Calculated properties

Al2PAs (space group P-4m2), +3% biaxial strain in the (001) plane / PBEsol on HSE06 bands + spin-orbit coupling / hole mobility at 300 K averaged over directions in the strained plane 260.6 cm²/(V s)
AlBP2 (space group R3m) / PBEsol on HSE06 bands + spin-orbit coupling (remark: doubtful) / hole mobility at 300 K averaged over directions in the strained plane 224.7 cm²/(V s) / mobility of holes along the normal to the strained plane at T = 300 K 363.9 cm²/(V s)